* ordered HfSe₁.₂₅S₀.₇₅ in #6: rev-vdW-DF2 (remark: doubtful: it includes the strain energy of another functional's geometry) formation energy per atom -1.5 eV atom⁻¹
* MgSbF₅ in #71: PBEsol (remark: without LO-TO splitting) ω_max(Γ) 606 1/cm
* BaCaPb in #62: PBEsol mean atomic volume 38 Å3/atom
* uranium borocarbide (UBC) in #63, +2.4% biaxial strain parallel to (001): PBEsol frequency of the lowest Γ-point optical mode (negative values denote imaginary frequencies) 123.5 1/cm
* CrAu5 in C2/m, -2% uniaxial strain along [001]: PBEsol mean atomic volume 17 Å3/atom
* SbBN₂ in #11: r2SCAN+D3(BJ) mass density 3.734 g/cm^3, average nearest-neighbor distance ⟨dNN⟩ 1.614 Å, unit-cell parameter a 7.578 Å, unit-cell parameter b 2.598 Å, lattice parameter c 7.967 Å, lattice angle β of the conventional cell 114.4 degrees
* V2Cu3Pd3 in Fmmm: PBEsol formation energy per atom 0.0 eV atom⁻¹
* Mg5HgSTe5 in Pmm2: r2SCAN me* 0.21 m₀
* A15 Cr₃Ge: SCAN mean atomic volume 12 Å3/atom
* MnAl6Sn2 in P-62m: PBEsol formation energy per atom 0.0 eV atom⁻¹
* Sc₆CrIr₅ in #71: PBEsol N(E) within ~0.4 eV of EF 0.519 states/eV per atom, spin polarisation in the vicinity of the Fermi level -28.82 %, largest local spin magnetic moment μ_spin 2.942 μ_B
* Sn₄Ge₂S₃Te₃ in #10, at 4.5 GPa: PBEsol mean atomic volume 24 Å3/atom